With transition-state theory on r2SCAN+rVV10, we obtain for tetrakis(dimethylamido)hafnium adsorbed on a full inhibitor layer of ethanol (bound by EtOH → C2H5O* + ½ H2; 5.7 per nm²) on clean (0001) facet of Ru (cell footprint 1.57 nm², gas pressure set to 10 Pa) (remark: not checked against measurements; with estimated vibrations) a log10 θeq of the intact molecule at 250 °C, neglecting reactions of -9.6.
Calculations on dicarbonyl(methylcyclopentadienyl)(nitrosyl)molybdenum adsorbed on a full inhibitor layer of aniline (bound by aniline + OH* → C6H6N* + H2O; 4.5 per nm²) on a-Al2O3 slab with 7.2 surface OH per nm² (cell footprint 1.11 nm², gas pressure set to 10 Pa) with transition-state theory on rev-vdW-DF2//r2SCAN+rVV10 (remark: not checked against measurements; one patch of a glass that a learned potential made; the slab has a lower form; with estimated vibrations) yield a log10 θeq of the intact molecule at 250 °C, neglecting reactions of -9.8.
With transition-state theory on rev-vdW-DF2//r2SCAN+rVV10, we obtain for bis(cyclopentadienyl)dimethylhafnium adsorbed on a-SiO2 slab with 4.1 surface OH per nm² (cell footprint 1.45 nm², gas pressure set to 10 Pa) (remark: not checked against measurements; one patch of a glass that a learned potential made; the slab has a lower form) a log10 θeq of the intact molecule at 250 °C, neglecting reactions of -4.8.
With transition-state theory on rev-vdW-DF2//r2SCAN+rVV10, we obtain for tetrakis(dimethylamido)hafnium adsorbed on a full inhibitor layer of pyrrole (bound by pyrrole → C4H4N* + ½ H2; 4.7 per nm²), less one molecule per cell, on bare W(110) (1.48 nm² cell, gas at 10 Pa) (remark: not checked against measurements; with estimated vibrations) a log10 θeq of the intact molecule at 250 °C, neglecting reactions of -6.8.